Mo3AlGa2Sb3 [Fmm2] (-0.8% biaxial strain in the (100) plane) was studied in r²SCAN, where its unit cell dimension a equals 4.906 Å, its lattice parameter b equals 14.56 Å, its unit-cell parameter c equals 8.533 Å, its calculated density equals 8.931 g/cm3, its mean nearest-neighbour distance equals 2.754 Å and its minimum first-shell coordination distance d_min of Sb equals 2.741 Å.
alpha-tin [Fd-3m, cubic] (-2% uniaxial strain along [110]) was studied in DFT-LDA, where its mean density of states in a window of roughly ±0.2 eV centred on E_F equals 0.087 states/eV per atom.